Q: What does HSE12s give for a thin film exposing the (100) face of BaAuNiSn2 (~9 Å thick, indexed on the ordered crystal's axes, outermost Sn replaced by Si)?
A: The density of states within about 0.2 eV of the Fermi level is 0.529 states/eV per atom.

Task: estimate the SevenNet-l3i5 (machine-learned potential) result for a substitutional cadmium impurity at the lithium site in LiMgH3 in R-3 (1 in every 8 substituted).
Answer: substitution energy 1.90 eV

Task: estimate the PBEsol+D3 result for Na3Cu3P2Se8 in P1 (remark: doubtful).
Answer: hole mass (harmonic mean over directions) 1.081 m_e

Task: estimate the r²SCAN-L result for PtNiSb4 in P2/m (remark: doubtful: it includes the strain energy of another functional's geometry).
Answer: formation energy -0.31 eV/atom

Q: What does v2-sregTM give for the Fe4Co3(0001) surface in R-3m (17.0 Å thin film)?
A: The magnetic moment is 2.34 μB/atom.

Task: estimate the r²SCAN+rVV10 result for the (010) surface of LiMnF4 in P21/c (11.6 Å film).
Answer: ionization potential 7.34 eV

Q: What does HISS+SOC give for the In5As4Sb(100) surface in Imm2 (6.6 Å thin film)?
A: The computed band gap is 1.05 eV.

Task: estimate the DFT-PBEsol result for the ScPtNiSn(110) surface in F-43m (9.0 Å thin film).
Answer: work function 3.92 eV

Task: estimate the DFT-PBEsol result for a substitutional tungsten impurity at the niobium site in Mg4ZrNb3N8 in R-3m (1 in every 6 substituted).
Answer: density of states within about 0.4 eV of the Fermi level 0.292 states/eV per atom

Q: What does hybrid DFT (HSE06) give for a substitutional tin impurity at the thallium site in YPdTl in P31m (1 in every 9 substituted)?
A: The density of states within about 0.4 eV of the Fermi level is 0.463 states/eV per atom.

Q: What does DFT (r2SCAN) give for the (10-10) surface of Mg3CuAl3Ge2 in P-62m (17.4 Å film)?
A: The mean distance to the nearest neighbour is 2.607 Å, the distance between the film's outermost nuclei is 15.91 Å and the shortest distance between two atoms is 2.554 Å.

Task: estimate the hybrid DFT (HSE06) result for the (11-20) surface of BaPdP in P63/mmc (6.2 Å film).
Answer: computed band gap 0.00 eV

Q: What does DFT (r2SCAN) give for the Y4CS3(100) surface in I4/mmm (8.1 Å thin film)?
A: The surface energy is 0.70 J/m2.

Q: What does DFT (r2SCAN) give for the Mn3Ru2CoAs3(010) surface in Amm2 (5.5 Å thin film)?
A: The magnetic moment is 1.62 μB/atom.

Q: What does DFT-PBEsol give for the copper antimony disulfide(001) surface in C2/c (5.3 Å thin film)?
A: The ionization potential is 4.70 eV.
Experiment gives CuSbS2 (Pnma) an ionisation energy of 4.98 eV (thermally treated, after in vacuo surface cleaning, residual Na and oxide, XPS).

Q: What does hybrid DFT (HSE06) give for the neutral boron self-interstitial in RaB2SnO6 in R-3 (vs. pure elements, 40 atoms/cell) (remark: doubtful: it includes the strain energy of another functional's geometry)?
A: The formation energy is 7.30 eV.

Q: What does hybrid DFT (HSE06) give for a substitutional boron impurity at the tellurium site in Nb3Te in Pm-3n (1 in every 8 substituted)?
A: The substitution energy is 1.72 eV.

Q: What does DFT (r2SCAN) give for the (100) surface of Ti5Ge in Cmmm (5.8 Å film)?
A: The surface energy is 1.81 J/m2.

Q: What does HSE12s give for CaMgAg5 in I-4m2?
A: The computed band gap is 0.00 eV.

Q: What does DFT (r2SCAN) give for Y4C2Te in R-3m?
A: The formation energy is -0.81 eV/atom.

Task: estimate the HSE06+D3 result for a two-dimensional crystal of WSSe in Pnnm (1L nanosheet).
Answer: cleavage energy 0.37 J/m2

Task: estimate the DFT (r2SCAN) result for a substitutional bismuth impurity at the scandium site (12-fold site) in Sc3AsTe in P2_1/m (1 in every 18 substituted).
Answer: substitution energy 0.70 eV

Q: What does hybrid DFT (HSE06) give for a neutral tellurium monovacancy (site 1 of 4) in a sheet of rhenium ditelluride (periodic cell with 36 atoms) (remark: doubtful)?
A: The electron affinity is 3.81 eV.

Task: estimate the DFT (r2SCAN) result for BaSeAs2O8 in C2/m.
Answer: volume 15.0 Å³/atom